Computed values

| compound | system | method | remark | result |
|---|---|---|---|---|
| amorphous SiO2 with 4.1 OH/nm² | reaction O-H* + AlCl3 → O-AlCl2* + HCl (first ligand exchange), surface cell area 1.45 nm² | transition-state theory on HSE06-D3(BJ)//r2SCAN+rVV10 | r2SCAN+rVV10 missed its lab check on barriers; a lower path may exist; one patch of a glass that a learned potential made; the products lie above the transition state | log₁₀ of the first-order rate constant for reaction from the adsorbed state, in s⁻¹, at 100 °C 3.0; log₁₀ of the first-order rate constant for reaction from the adsorbed state, in s⁻¹, at 200 °C 4.9; log₁₀ of the first-order rate constant for reaction from the adsorbed state, in s⁻¹, at 300 °C 6.1; log₁₀ of the first-order rate constant for reaction from the adsorbed state, in s⁻¹, at 400 °C 6.9 |
| clean buckled-dimer Ge(100)-p(2×2) | reaction HfCl4 → HfCl3* + Cl* (dissociative adsorption), surface cell area 1.28 nm² | transition-state theory on r2SCAN+rVV10 | this method missed its lab check on barriers | log₁₀ of the first-order rate constant for reaction from the adsorbed state, in s⁻¹, at 100 °C 10.3; log₁₀ of the first-order rate constant for reaction from the adsorbed state, in s⁻¹, at 200 °C 10.8; log₁₀ of the first-order rate constant for reaction from the adsorbed state, in s⁻¹, at 300 °C 11.1; log₁₀ of the first-order rate constant for reaction from the adsorbed state, in s⁻¹, at 400 °C 11.4 |
| Si(100)-2×1 surface with one OH and one H per dimer and all OH groups aligned on one side of the row | reaction O-H* + SiH2Cl2 → O-SiH2Cl* + HCl (first ligand exchange), 1.18 nm² surface cell | transition-state theory on HSE06-D3(BJ)//r2SCAN+rVV10 | r2SCAN+rVV10 missed its lab check on barriers | log10 of the first-order rate constant in s⁻¹ for barrier crossing from the adsorbed state at 300 °C 7.6; log10 of the first-order rate constant in s⁻¹ for barrier crossing from the adsorbed state at 400 °C 8.2 |
| clean Si(001)-(2×1) with a single substitutional C in the top layer, at the nearest equivalent site not directly bonded to the reaction site | reaction Si2H6(g) → Si2H5* + H* (dissociative adsorption) at the two atoms of one dimer (bare Si and bare Si), surface cell area 2.36 nm² | transition-state theory on rev-vdW-DF2//r2SCAN+rVV10 | r2SCAN+rVV10 missed its lab check on barriers | log₁₀ of the first-order rate constant for reaction from the adsorbed state, in s⁻¹, at 800 °C 11.1; log₁₀ of the first-order rate constant for reaction from the adsorbed state, in s⁻¹, at 1000 °C 11.3 |
| hydroxylated monoclinic HfO2(-111), with 2.3 terminal OH and 2.3 bridging OH per nm² | reaction O-H* + Si(OEt)4 → O-Si(OEt)3* + EtOH (first ligand exchange), 1.31 nm² cell | transition-state theory on ωB97M-V//r2SCAN+rVV10 | r2SCAN+rVV10 missed its lab check on barriers; the products lie above the transition state | log₁₀ of the first-order rate constant for reaction from the adsorbed state, in s⁻¹, at 100 °C 4.8; log₁₀ of the first-order rate constant for reaction from the adsorbed state, in s⁻¹, at 200 °C 6.5; log₁₀ of the first-order rate constant for reaction from the adsorbed state, in s⁻¹, at 300 °C 7.6; log₁₀ of the first-order rate constant for reaction from the adsorbed state, in s⁻¹, at 400 °C 8.3 |
| β-Si3N4(0001) terminated with 6.0 NH2 and 6.0 NH groups per nm² | reaction N-SiCl3* + N2H4 → N-SiCl2(NHNH2)* + HCl (co-reactant's ligand exchange; following N-H* + SiCl4 → N-SiCl3* + HCl; the grafted Si is bonded to one NH of the surface), surface cell area 1.50 nm² | transition-state theory on HSE06-D3(BJ)//r2SCAN+rVV10 | r2SCAN+rVV10 missed its lab check on barriers; the products lie above the transition state | log₁₀ of the first-order rate constant for reaction from the adsorbed state, in s⁻¹, at 300 °C 7.4; log₁₀ of the first-order rate constant for reaction from the adsorbed state, in s⁻¹, at 400 °C 8.3 |
| clean Si(001)-(2×1) | reaction GeH4(g) → GeH3* + H* (dissociative adsorption; GeH3 goes to the Ga atom and H to the Si atom) at the two atoms of one dimer (bare Si and bare Ga), surface cell area 2.36 nm² | transition-state theory on r2SCAN+rVV10 | this method missed its lab check on barriers | log₁₀ of the first-order rate constant for reaction from the adsorbed state, in s⁻¹, at 800 °C 10.7; log₁₀ of the first-order rate constant for reaction from the adsorbed state, in s⁻¹, at 1000 °C 11.1 |
| fluorinated β-Ga2O3(010) with 11.6 F/nm² | ligand transfer F* + AlCl(CH3)2 → Cl* + AlF(CH3)2, which hands Cl to a top Ga atom (originally bonded to 3 F and 2 O), surface unit cell of 1.37 nm² | transition-state theory on ωB97M-V//r2SCAN+rVV10 | r2SCAN+rVV10 missed its lab check on barriers; a higher saddle may lie on the way; a lower path may exist; the products lie above the transition state; the surface is metastable, as it has a lower form | log10 of the first-order rate constant in s⁻¹ for reaction of the adsorbed reactant at 150 °C 8.9; log10 of the first-order rate constant in s⁻¹ for reaction of the adsorbed reactant at 250 °C 9.7; log10 of the first-order rate constant in s⁻¹ for reaction of the adsorbed reactant at 350 °C 10.3 |
| bare AlAs(110) | reaction Te (adatom) + As (top layer) → Te (top layer) + As (adatom) (an adatom's exchange into the top layer), surface cell area 1.36 nm² | transition-state theory on rev-vdW-DF2//r2SCAN+rVV10 | not checked against measurements; a spin crossing wasn't calculated; its electronic state is in doubt | log10[k(400 °C)/s⁻¹] 3.6; log10[k(550 °C)/s⁻¹] 5.3; log10[k(700 °C)/s⁻¹] 6.4 |
| otherwise clean Si(001)-2×1, with its top layer of Ge | reaction In(CH3)2* → InCH3* + CH3* (decomposition of an adsorbed fragment; the group's CH3 moves to a surface Ge atom that is three or more bonds from its site, and its In atom bonds to a surface Ge atom that is two bonds from its site) at the two atoms of one dimer (Ge-In(CH3)2 and Ge-CH3), 2.36 nm² cell | transition-state theory on rev-vdW-DF2//r2SCAN+rVV10 | r2SCAN+rVV10 missed its lab check on barriers; a state with two lone dangling bonds may have a lower, spin-polarized form | log10[k(400 °C)/s⁻¹] 11.5; log10[k(600 °C)/s⁻¹] 11.7; log10[k(800 °C)/s⁻¹] 11.9; log10[k(1000 °C)/s⁻¹] 12.0 |
| hydroxyl-terminated α-Al2O3(0001), 15.3 bridging OH per nm² | reaction O-H* + O-SiH2(NHtBu)* → (O)2SiH2* + tBuNH2 (later ligand exchange; following O-H* + SiH2(NHtBu)2 → O-SiH2(NHtBu)* + tBuNH2; the grafted Si is bonded to one O of the surface), surface cell area 1.37 nm² | transition-state theory on HSE06-D3(BJ)//r2SCAN+rVV10 | r2SCAN+rVV10 missed its lab check on barriers; a higher saddle may lie on the way | log10[k(100 °C)/s⁻¹] 2.2; log10[k(200 °C)/s⁻¹] 4.3; log10[k(300 °C)/s⁻¹] 5.7; log10[k(400 °C)/s⁻¹] 6.6 |
| bixbyite In2O3(111) ALD starting surface with 3.4 bridging hydroxyls (OH) per nm² | reaction O-GaMe2* + H2O → O-GaMe(OH)* + CH4 (co-reactant's ligand exchange; following O-H* + GaMe3 → O-GaMe2* + CH4; the grafted Ga is bonded to one O and one OH of the surface), surface cell area 1.78 nm² | transition-state theory on RPBE//r2SCAN+rVV10 | r2SCAN+rVV10 missed its lab check on barriers; the barrier may be largely the molecule's release from another site | log₁₀ of the first-order rate constant for reaction from the adsorbed state, in s⁻¹, at 400 °C 6.6 |